DFT results

With r²SCAN, we obtain for ordered Mg2Cd0.5Zn0.5N2 [P4/mmm] a calculated band gap Eg of 1.67 eV.

Calculations on B2 FeCo [Pm-3m] with the RPA on formation and cohesion (on r²SCAN's orbitals) yield a RPA cohesive energy of 4.34 eV/atom.

With r²SCAN+U, we obtain for Mg3O4V [P2/c] a r²SCAN+U fraction of the positive part of CTE(300 K) compensated by modes with γi < 0 of 0.00 %, an average linear thermal expansivity at room temperature from a full QHA calculation with r2SCAN+U of 10.1 ppm/K and a mismatch between 17 × 10⁻⁶/K and the mean linear thermal expansion at 300 K by r2SCAN+U of 7.2 10⁻⁶/K.

With GGA-PBEsol, we obtain for a HfMoTi2(311) slab [F-43m] a γ_surf of 2.07 J/m².

With r²SCAN+D4, we obtain for GeTe [Cmc21] a B0 of 24 GPa. In experiments on GeTe (R3m), the bulk modulus is 49.9 GPa.

Calculations on an ordered SnTe0.5Se0.5(001) slab [Pmc21] with r²SCAN+rVV10 yield a γ_surf of 0.27 J/m².

Calculations on Li3O7W2 [Cmc21] with r²SCAN+rVV10 (remark: the magnetic order is undecided) yield a net magnetization of 0.03 μ_B/atom.

Calculations on MgMnO4Sn [P4122] (temperature: 300, grain: 50) with Boltzmann equation in PET-OMat, on a structure that the potential relaxed and DFT didn't yield an average lattice thermal conductivity at room temperature from the Boltzmann transport equation with a machine-learned potential of 9.55 W/m·K, a maximum directional lattice thermal conductivity κ_lat at room temperature (BTE with MLIP force constants) of 10.28 W/m·K, a lattice thermal conductivity along the least conductive direction at room temperature (BTE, machine-learned potential) of 9.19 W/m·K, a ratio of maximum to minimum directional lattice thermal conductivity at room temperature from the Boltzmann transport equation with a machine learning interatomic potential of 1.12, an average lattice thermal conductivity without isotope scattering at room temperature from the Boltzmann transport equation with a machine-learned interatomic potential of 9.67 W/m·K and a phonon ⟨Γ/ω⟩ at room temperature (MLIP, BTE) of 1.39 %.

Calculations on Hf2NbTe2Ti [P4mm] with a learned potential, on a structure that the potential relaxed and DFT didn't yield a V_MLIP (MLIP-relaxed geometry, not DFT-relaxed) of 22.74 Å^3/atom, a ΔEf with both energy and relaxation from an ML potential instead of DFT of -0.542 eV/atom and a machine-learned force field energy above the hull of competing phases (MLFF-optimised geometry, not optimised by DFT) of 58 meV/atom.

With HSE, we obtain for Cs3AsTe4 [Pnma] a calculated band gap Eg of 1.01 eV.

With G0W0 from r²SCAN, we obtain for CuAlSi [P63/mmc] an excited-electron lifetime at 2 eV from one-shot GW of 9.9 fs, an inelastic mean free path (IMFP) of 2 eV electrons from G₀W₀ of 11.1 nm, an inelastic mean free path (IMFP) of 5 eV electrons from G₀W₀ of 3.1 nm, a G0W0 quasiparticle lifetime of holes 2 eV below the Fermi level of 11.9 fs and a hole IMFP at 2 eV (G0W0) of 10.2 nm.

Calculations on La2O2Te [I4/mmm] with r²SCANh yield a calculated direct band gap of 3.19 eV, a D_calc of 6.48 g/cm^3 and a decomposition energy (negative if stable) of -224 meV/atom.

With Meep, on r²SCAN+D4, we obtain for Hf2Zr2C3Cl2 [P-3m1] a polarization extinction ratio (PER) of the wire grid at 193 nm of 37.9 dB and a transmittance of the wire-grid polariser at a wavelength of 193 nm of 27 %.

With r²SCAN, we obtain for B6Cr2SiV2 [Cmmm] a ΔHf of -0.57 eV/atom.

With strained cells' levels (r²SCAN, without spin-orbit coupling), we obtain for AuInTi [F-43m] (temperature: 300, bands: hse06, carriers: holes, doping: 19) a deformation potential constant for holes of 0.6 eV.

With r²SCAN, we obtain for Pd2GeAs [Pmn21] a B0 of 127 GPa.

With r²SCAN, we obtain for SbAs [P63mc] a ΔHf of 0.01 eV/atom.

Calculations on P3SiW [P-3m1] with r²SCAN+D4 yield a cell volume per atom of 17.9 Å^3/atom.

Calculations on BaSrZr2SeS5 [P21/m] with r²SCANh yield a ΔHf of -2.13 eV/atom.

Calculations on NaNi3O6 [C2/m] (temperature: 300) with r²SCAN+U yield a four-phonon scattering fraction for heat-carrying modes at room temperature from the Boltzmann transport equation with r2SCAN+U of 8.8 % and a r2SCAN+U BTE phonon MFP at 50% thermal conductivity accumulation at room temperature of 20.3 nm.

Calculations on Mn2TaV [Fm-3m] with r²SCAN yield an energy width of the hyperbolic regime of 0.00 eV, a C* (CIE L*C*h) of 1, a L* value of 83, a colour coordinate a* of 0.00, a b* (yellowness/blueness) of 1 and a smallest principal plasma frequency ħω_p of 3.68 eV.

With DD-r²SCANH with spin-orbit coupling, we obtain for K2Se2Te [Cmc21] an Eg^dir − Eg (DD-r2SCANH) of 0.15 eV.

With r²SCAN+rVV10, we obtain for As2Te2W [R3m] a decomposition energy (negative if stable) of 23 meV/atom.

With HSE, we obtain for Ga2GeN4Zn [I-42m] (temperature: 300, grain: 20) a lattice part of the thermal conductivity parallel to c at room temperature (Boltzmann transport theory, HSE06 hybrid DFT) of 92.76 W/m·K.